1. LuIr2Ge2 (space group I4/mmm): r2SCAN+rVV10 magnetization M 0.00 μ_B/atom
2. hexagonal close-packed Os, (10-11) surface: r²SCAN surface energy σ 3.74 J/m^2